Calculated properties

Within TASK, V_O near the Al2O3/Ge(001) interface (interface 2 between the lower (001) face of Ge and amorphous Al2O3, 3.4 Å into the Al2O3, 3 Al nearest neighbours) (remark: one site in one model; one charge is only metastable; a nearby site is lower; a lower state of another sort isn't counted; includes a wider rearrangement of the stack; not converged with the cell's size; a lower structure may be missing; the same calculation in HSE06 missed its lab check) is found to have a thermodynamic charge-state transition energy (+2/+1) from the top of the germanium valence band of 1.13 eV and a thermodynamic charge-state transition energy (+2/0) from the top of the germanium valence band of 1.05 eV.
An O atom (bonded to 1 In and 2 Ga; 2.94 Å from the defect) at interstitial H (charge -1; as H on metal; nearest metals In at 1.8 Å, Ga at 2.7 Å, In at 2.9 Å, Ga at 3.3 Å and Ga at 3.7 Å) in amorphous In-Ga-Zn-O (In:Ga:Zn = 2:2:1) was studied in r2SCAN meta-GGA (remark: not checked against measurements; a learned potential made the glass; usually not the lowest form at this charge; includes a lasting rearrangement of the glass; without the cell's charged background, about 0.2 eV higher per unit of positive charge; with the core hole its sign may differ), where its initial-state O 1s core-level shift (CLS) from the mean O binding energy in the defect-free film equals 0.34 eV and its initial-state ΔBE(O 1s) vs. the same atom without the defect equals 0.11 eV.